reaction Rh(Me-amd)(CO)2* → Rh(CH3NC(CH3)NCH2)(CO)2* + H* on Rh(111) precovered with 10.2 H per nm², 1.57 nm² cell, Me-amd: N,N'-dimethylacetamidinate; rev-vdW-DF2; d(C–H) at the transition state for the bond being cleaved 1.60 Å; imaginary frequency of the transition state (magnitude, rigid slab) 810 1/cm; Bader charge on the adsorbate in the transition state (net) -0.06 e; zero-point vibrational energy correction to the forward reaction barrier -0.18 eV
reaction Ru(hfac)2(CO)2* + O* → Ru(CF3C(O)CC(CF3)O)(hfac)(CO)2* + OH* on Ru(0001) precovered with 5.0 O per nm², 1.59 nm² cell, hfac: hexafluoroacetylacetonate; rev-vdW-DF2; d(C–H) at the transition state for the bond being cleaved 1.58 Å; H-O separation at the saddle point for the nascent bond 1.11 Å; imaginary frequency of the transition state (magnitude, rigid slab) 562 1/cm; Bader charge on the adsorbate in the transition state (net) -1.97 e; zero-point vibrational energy correction to the forward reaction barrier -0.17 eV
transfer of H from adsorbed Mo(N(CH3)2)4 to the surface, giving Mo(CH3NCH2)(N(CH3)2)3* and H*, on Mo(110) carrying 9.1 CO per nm², surface cell area 1.75 nm²; rev-vdW-DF2; d(C–H) at the transition state for the bond being cleaved 1.66 Å; imaginary frequency of the transition state (magnitude, rigid slab) 628 1/cm; Bader charge on the adsorbate in the transition state (net) 1.19 e; zero-point vibrational energy correction to the forward reaction barrier -0.14 eV
H-transfer step from adsorbed CHNH2 to the Pt(111) surface, CHNH2* → CNH2* + H*; rev-vdW-DF2; d(C–H) at the transition state for the bond being cleaved 1.36 Å; imaginary frequency of the transition state (magnitude, rigid slab) 375 1/cm; Bader charge on the adsorbate in the transition state (net) 0.09 e; zero-point vibrational energy correction to the forward reaction barrier -0.19 eV
the reaction Ni(CH2CHCH2)(Cp)* → Ni(CH2CHCH)(Cp)* + H* on Si-terminated NiSi2(111) precovered with 2.6 N(CH3)2 per nm², 1.15 nm² cell; rev-vdW-DF2; d(C–H) at the transition state for the bond being cleaved 1.65 Å; imaginary frequency of the transition state (magnitude, rigid slab) 915 1/cm; Bader charge on the adsorbate in the transition state (net) -1.43 e; zero-point vibrational energy correction to the forward reaction barrier -0.24 eV
(CH3)3CNH2* → CH3C(CH2)(CH3)NH2* + H* on Cp-precovered Ir(111) (1.9 Cp/nm²), surface cell area 1.61 nm²; rev-vdW-DF2 (remark: the layer has a lower arrangement that the search missed); d(C–H) at the transition state for the bond being cleaved 1.48 Å; imaginary frequency of the transition state (magnitude, rigid slab) 838 1/cm; Bader charge on the adsorbate in the transition state (net) 0.14 e; zero-point vibrational energy correction to the forward reaction barrier -0.13 eV
*CH3CH2CH2CH3 → *CH3CH2CH2CH2 + *H on the Co/Si-terminated CoSi2(110) facet; rev-vdW-DF2; d(C–H) at the transition state for the bond being cleaved 1.71 Å; imaginary frequency of the transition state (magnitude, rigid slab) 767 1/cm; Bader charge on the adsorbate in the transition state (net) -0.28 e; zero-point vibrational energy correction to the forward reaction barrier -0.11 eV
reaction Ni(CH2CHCH2)(Cp)* → Ni(CH2CHCH)(Cp)* + H* on Ni/Si-terminated NiSi(111) precovered with 1.7 CH2CHCH2 per nm², surface cell area 1.16 nm²; rev-vdW-DF2; d(C–H) at the transition state for the bond being cleaved 1.52 Å; imaginary frequency of the transition state (magnitude, rigid slab) 1277 1/cm; Bader charge on the adsorbate in the transition state (net) -1.13 e; zero-point vibrational energy correction to the forward reaction barrier -0.19 eV
dissociation of adsorbed CH3N(CH3)CH2CH2NCH3 into CH3N(CH3)CH2CHNCH3* and H* on Al-terminated NiAl(100); rev-vdW-DF2; d(C–H) at the transition state for the bond being cleaved 1.79 Å; imaginary frequency of the transition state (magnitude, rigid slab) 509 1/cm; Bader charge on the adsorbate in the transition state (net) -1.28 e; zero-point vibrational energy correction to the forward reaction barrier -0.19 eV